Computed values

Calculations on an O atom (bonded to 4 Ga; 3.87 Å from the defect) at an O vacancy (charge +2; the missing O was bonded to 3 Ga; nearest metals Ga at 1.9 Å, Ga at 2.2 Å, Ga at 2.6 Å, In at 2.8 Å and Ga at 3.1 Å) in amorphous indium-gallium oxide (1:2 In:Ga) with HSE06 on r²SCAN geometries (remark: such values missed their lab check; a learned potential made the glass; includes a lasting rearrangement of the glass; the sign means little, as η is near 1) yield an oxygen-17 quadrupolar coupling C_Q of 2.80 MHz.
With LAK on r²SCAN geometries, we obtain for an O atom (bonded to 4 In at 2.10 to 2.25 Å) in amorphous indium-zinc oxide (5:1 In:Zn) (defect-free, quenched sample 7) (remark: such values missed their lab check; a learned potential made the glass) an oxygen-17 quadrupolar coupling C_Q of 0.74 MHz.